| compound | case | functional | remark | stable charge state q for any EF in the a-InGaZnO₄ gap [e] |
|---|---|---|---|---|
| interstitial hydrogen near the interface between amorphous SiO₂ and amorphous InGaZnO₄ in model 2 | site in a-SiO₂ at 1.5 Å from interface no. 1, coordinated by 1 O in the +1 state and by 1 O in the -1 state | TASK | one site in one model; shallow levels aren't counted; its depth differs with its charge | 1 |